Simulation summary

Hf3S2Se4TaTe2 (space group No. 156) by r²SCAN+D3(BJ) -> atomic volume 24.8 Å^3/atom
SSeTa (space group No. 6) by rev-vdW-DF2 -> atomic volume 20.5 Å^3/atom
Cu3Sb (space group No. 221) by DFT-PBEsol -> atomic volume 14.2 Å^3/atom
Ge2Sb2Se5 (space group No. 8), uniaxially strained by +1.5% along [100] by SevenNet-l3i5 (machine-learned potential) -> atomic volume 27.4 Å^3/atom